* Ca4Co4B3C (space group I4mm, #107): PBEsol DOS within ~0.4 eV of EF 0.477 states/eV per atom, mixing enthalpy with respect to P4/nmm CaCoC and P4/nmm CaCoB 1.591 meV atom⁻¹
* Al7P6As (space group Imm2), neutral Al-on-P antisite (site 2 of 3), 28-atom cell, from the pure elements: SevenNet-0 (machine-learned potential) formation energy E_f 2.88 eV
* Nb2GaN (space group P63/mmc), neutral Ar interstitial, 32-atom cell: vdW-DF3-opt1 DOS within ~0.4 eV of EF 0.483 states/eV per atom
* Li3YAs2, (10-10) film, about 11 Å thick (on the ordered crystal's own axes), with In for the outermost Li: optB86b-vdW workfunction 4.85 eV
* MgMoN2 (space group P63/mmc): DD-PBE0 calculated maximum gap around the Fermi energy 1.120 eV, calculated highest occupied to lowest unoccupied eigenvalue gap 1.120 eV
* orthorhombic gadolinium orthochromite, Cl-for-O substitution (Cl_{O}) (4-fold site), 1/24 substitution: PBEsol (remark: not the ground state) M_tot per cell 79 μ_B, largest local magnetic moment (spin contribution) 6.852 μ_B
* Rh5Zn, (101) film, about 10 Å thick ({331} on the underlying cubic axes), with Co for the outermost Rh: PBEsol net spin moment 0.41 Bohr magnetons per atom
* Zr4Al (space group I4/m, #87), (001)-oriented surface, 4.2 Å thick film: PBEsol E_surf 1.56 J m-2
* Pd2InSb (space group P-6m2, #187), Si-for-Sb substitution (Si_{Sb}), 1/8 substitution: HSE06 DOS within ~0.4 eV of EF 0.402 states/eV per atom
* Ba2Sb2As3P (space group P1): MACE-MPA-0 (machine-learned potential) V/N 30.3 Å³/atom
* molybdenum(IV) telluride (space group P-6m2, #187), 2D sheet, N = 3 layers: LDA calculated energy gap 0.87 eV; vs experimental value: MoTe2 (P63/mmc): optical gap 1.1 eV (monolayer, direct)
* CdPSe2S (space group C2/m, #12): r2SCAN+D3(BJ)-ATM V/N 24.2 Å³/atom
* Hf6NiTe2 (space group P31m, #157): SG4 DOS within ~0.4 eV of EF 0.646 states/eV per atom
* K3Ag5F8 (space group Amm2, #38): optB88-vdW (remark: doubtful: it includes the strain energy of another functional's geometry) enthalpy of formation -1.87 eV per atom
* Ti2NbRuAl4 (space group Pmmm), W substituting for Nb, 1 in 4: HSEsol DOS within ~0.4 eV of EF 0.484 states/eV per atom
* Y4ZnC2Bi (space group P-6m2, #187), (11-20)-oriented surface, 3.6 Å thick film: PBEsol DOS within ~0.2 eV of EF 0.516 states/eV per atom